Within PBEsol, Pb2Mg2SSe3 [P4mm] (+3% biaxial strain in the (110) plane, other dimensions held) is found to have a mh* (harmonic average over directions) of 0.248 m_e, an E_strain of 16.09 meV/atom and an average in-plane stress (tensile positive) of 3.240 GPa.